- AgCd2AlSe4 (I-42m), temperature: 300, carriers: holes, doping: 19: AMSET in r2SCAN with spin-orbit coupling mobility of holes at 300 K by AMSET 10 cm²/(V s), Seebeck coefficient with 10¹⁹ holes per cm³ at 300 K by AMSET 376 μV/K, peak power factor with holes at 300 K by AMSET 14.8 μW/(cm K²)
- Cu2CdSiSe3S (Cm): AMSET without the carriers' screening of phonons (r2SCAN's bands fitted to HSE06's, with spin-orbit coupling) mobility of holes at 300 K by AMSET 67 cm²/(V s), peak power factor with holes at 300 K by AMSET 9.2 μW/(cm K²), Seebeck coefficient with 10¹⁹ holes per cm³ at 300 K by AMSET 281 μV/K, peak figure of merit with holes at 300 K for an assumed lattice 0.21, mobility of holes at 300 K by AMSET along the second-best axis 37 cm²/(V s), rate at which polar phonons scatter holes in the pure crystal at 300 K 45.6 per ps
- MgSc2Te4 (Fd-3m): AMSET without the carriers' screening of phonons (r2SCAN's bands fitted to HSE06's, with spin-orbit coupling) mobility of holes at 300 K by AMSET 71 cm²/(V s), peak power factor with holes at 300 K by AMSET 6.5 μW/(cm K²), Seebeck coefficient with 10¹⁹ holes per cm³ at 300 K by AMSET 239 μV/K, peak figure of merit with holes at 300 K for an assumed lattice 0.17, mobility of holes at 300 K by AMSET along the second-best axis 71 cm²/(V s), rate at which polar phonons scatter holes in the pure crystal at 300 K 50.6 per ps
- beta-InSe: AMSET without the carriers' screening of phonons (r2SCAN's bands fitted to HSE06's, with spin-orbit coupling) mobility of holes at 300 K by AMSET 105 cm²/(V s), peak power factor with holes at 300 K by AMSET 5.9 μW/(cm K²), Seebeck coefficient with 10¹⁹ holes per cm³ at 300 K by AMSET 235 μV/K, peak figure of merit with holes at 300 K for an assumed lattice 0.16, mobility of holes at 300 K by AMSET along the second-best axis 23 cm²/(V s), rate at which polar phonons scatter holes in the pure crystal at 300 K 51.3 per ps; vs experimental value: InSe (phase not stated): hole mobility 5 cm²/(V s)
- wurtzite-derived MgGeN2: AMSET without the carriers' screening of phonons (r2SCAN's bands fitted to HSE06's, with spin-orbit coupling) mobility of holes at 300 K by AMSET 63 cm²/(V s), peak power factor with holes at 300 K by AMSET 4.9 μW/(cm K²), Seebeck coefficient with 10¹⁹ holes per cm³ at 300 K by AMSET 313 μV/K, peak figure of merit with holes at 300 K for an assumed lattice 0.14, mobility of holes at 300 K by AMSET along the second-best axis 26 cm²/(V s), rate at which polar phonons scatter holes in the pure crystal at 300 K 15.2 per ps
- CaGa2N2 (R-3m): AMSET without the carriers' screening of phonons (r2SCAN's bands fitted to HSE06's, with spin-orbit coupling) mobility of holes at 300 K by AMSET 292 cm²/(V s), peak power factor with holes at 300 K by AMSET 7.5 μW/(cm K²), Seebeck coefficient with 10¹⁹ holes per cm³ at 300 K by AMSET 217 μV/K, peak figure of merit with holes at 300 K for an assumed lattice 0.21, mobility of holes at 300 K by AMSET along the second-best axis 69 cm²/(V s), rate at which polar phonons scatter holes in the pure crystal at 300 K 13.9 per ps
- W7MoSe16 (P-6m2): AMSET without the carriers' screening of phonons (r2SCAN's bands fitted to HSE06's, with spin-orbit coupling) mobility of holes at 300 K by AMSET 1047 cm²/(V s), peak power factor with holes at 300 K by AMSET 33.6 μW/(cm K²), Seebeck coefficient with 10¹⁹ holes per cm³ at 300 K by AMSET 357 μV/K, peak figure of merit with holes at 300 K for an assumed lattice 0.72, mobility of holes at 300 K by AMSET along the second-best axis 1381 cm²/(V s), share of polar phonons in the pure crystal's scattering of holes at 300 K 65 %
- Li2CdSnS4 (Pmn21): AMSET without the carriers' screening of phonons (r2SCAN's bands fitted to HSE06's, with spin-orbit coupling) mobility of holes at 300 K by AMSET 8 cm²/(V s), Seebeck coefficient with 10¹⁹ holes per cm³ at 300 K by AMSET 371 μV/K, mobility of holes at 300 K by AMSET along the second-best axis 7 cm²/(V s), rate at which polar phonons scatter holes in the pure crystal at 300 K 127.0 per ps, share of polar phonons in the pure crystal's scattering of holes at 300 K 88 %, conductivity with 10¹⁹ holes per cm³ at 300 K by AMSET 9 S/cm